DFT results

formula	case	theory	remark	result
non-crystalline Ga-Zn oxide of metal composition Ga:Zn = 1:2	Zn atom (bonded to 4 O at 1.93 to 2.05 Å), defect-free, quenched sample 3	r2SCAN	such values missed their lab check; a learned potential made the glass	nuclear quadrupole coupling constant C_Q of ⁶⁷Zn 39.9 MHz; EFG asymmetry parameter η 0.43
non-crystalline Ga-Zn oxide of metal composition Ga:Zn = 1:5	Zn atom (bonded to 4 O; 2.95 Å from the defect) at interstitial H (charge +1; as a hydroxyl; nearest metals Zn at 2.5 Å, Zn at 2.5 Å, Zn at 2.6 Å, Zn at 2.8 Å and Zn at 2.9 Å)	LAK on r²SCAN geometries	such values missed their lab check; a learned potential made the glass; includes a lasting rearrangement of the glass	nuclear quadrupole coupling constant C_Q of ⁶⁷Zn 33.5 MHz
amorphous Ga-Zn oxide (Ga:Zn = 1:1)	Zn atom (bonded to 4 O; 2.65 Å from the defect) at interstitial H (charge -1; as a hydroxyl; nearest metals Ga at 2.4 Å, Ga at 2.6 Å, Zn at 2.7 Å, Ga at 2.8 Å and Ga at 2.8 Å)	r2SCAN	such values missed their lab check; a learned potential made the glass; metals trap two of the electrons; the sign means little, as η is near 1	nuclear quadrupole coupling constant C_Q of ⁶⁷Zn -24.8 MHz; EFG asymmetry parameter η 0.94
non-crystalline In-Zn oxide of metal composition In:Zn = 1:2	Zn atom (bonded to 4 O at 1.95 to 2.02 Å) (the higher in coupling of 2 such), defect-free, quenched sample 7	HSE06 on r²SCAN geometries	such values missed their lab check; a learned potential made the glass	nuclear quadrupole coupling constant C_Q of ⁶⁷Zn 9.9 MHz
amorphous indium gallium zinc oxide with an atomic ratio of In:Ga:Zn = 1:3:6	Zn atom (bonded to 4 O; 3.64 Å from the defect) at interstitial H (charge -1; as H on metal; nearest metals Zn at 1.7 Å, Ga at 1.9 Å, Zn at 2.1 Å, Ga at 2.4 Å and Zn at 2.9 Å)	r2SCAN	such values missed their lab check; a learned potential made the glass; usually not the lowest form at this charge	nuclear quadrupole coupling constant C_Q of ⁶⁷Zn 29.0 MHz; EFG asymmetry parameter η 0.73
non-crystalline In-Zn oxide of metal composition In:Zn = 1:5	Zn atom (bonded to 4 O; 2.60 Å from the defect) at interstitial H (charge +1; as a hydroxyl; nearest metals Zn at 2.3 Å, Zn at 2.4 Å, Zn at 2.5 Å, Zn at 2.6 Å and Zn at 3.1 Å)	r2SCAN	such values missed their lab check; a learned potential made the glass; the sign means little, as η is near 1	nuclear quadrupole coupling constant C_Q of ⁶⁷Zn 12.7 MHz; EFG asymmetry parameter η 0.93